First-principles data

According to LAK, HfWCN in P3m1 has an electronic density of states near the Fermi level (within about 0.2 eV) of 0.337 states/eV per atom and a mean magnitude of the group velocity on the Fermi surface of 4.125 10⁵ m/s.

According to DFT-PBEsol, AgF in Pm-3m (-1% biaxial strain in the (001) plane) (remark: doubtful) has an electronic density of states near the Fermi level (within about 0.2 eV) of 0.148 states/eV per atom.

At the rSCAN level, a sheet of TaWSe4 shows an electronic density of states near the Fermi level (within about 0.2 eV) of 0.475 states/eV per atom.

According to DFT-PBEsol, FeMn2CSn in P4/mmm, no. 123 (-1.5% [100] uniaxial strain) has an electronic density of states near the Fermi level (within about 0.2 eV) of 0.920 states/eV per atom, a spin polarisation of the electronic states near the Fermi level of -10.56 % and a maximum site-projected spin moment of 1.374 μB.

At the DFT-PBEsol level, Cd3SeTe2 in I4/mmm, no. 139 shows an electronic density of states near the Fermi level (within about 0.2 eV) of 0.347 states/eV per atom.

According to DFT-r2SCAN, InSnTe2 in P4/mmm, no. 123 ((001)-plane biaxial strain: +0.5%) has an electronic density of states near the Fermi level (within about 0.2 eV) of 0.387 states/eV per atom, a mean magnitude of the group velocity on the Fermi surface of 6.428 10⁵ m/s, a strain energy Es of 0.368 meV per atom and a mean in-plane stress σ∥ (positive = tensile) of 0.513 GPa.

According to DFT-r2SCAN, TaSnS3Se in P3m1, no. 156 has an electronic density of states near the Fermi level (within about 0.2 eV) of 0.398 states/eV per atom.

At the DFT-PBE level, Pb2CuWSe6 in I4/m, no. 87 shows an electronic density of states near the Fermi level (within about 0.2 eV) of 0.698 states/eV per atom.